DFT results

formula	space group	method	formation energy [eV/atom]
Ag2PdMo	No. 11	r2SCAN	0.10
ordered ScSn0.5Ge0.5	No. 12	r2SCAN	-0.76
MgZnTe2	Pna21	HSE06	-0.82
Ni2Mn3N	No. 213	r2SCAN	-0.30
IrMgBa2O6	No. 166	HSE06	-2.06
CrAuF3	No. 2	r²SCAN+U	-2.37
Ni2GeTe5	P21/m	r²SCAN+rVV10	-0.16
Ti2MnGa5	P4/mmm	PBEsol	-0.40
Cr2SiO4	No. 70	r²SCANh	-2.45
MgSc5Si	No. 11	r2SCAN	-0.28
Lu2Si2O7	No. 12	r2SCAN	-3.48
Sr4O3	No. 194	r2SCAN	-2.39